underdense amorphous InGaZnO$_4$ of density 4.75 g/cm³, In atom (bonded to 5 O; 3.41 Å from the defect) at interstitial H (charge +1; as a hydroxyl; nearest metals Ga at 2.5 Å, In at 2.8 Å, In at 2.9 Å, In at 3.0 Å and In at 3.0 Å) by LAK on r2SCAN geometries (remark: such values missed their lab check, which had only other elements; a learned potential made the glass; includes a lasting rearrangement of the glass) → quadrupole coupling C_Q of ¹¹⁵In -176 MHz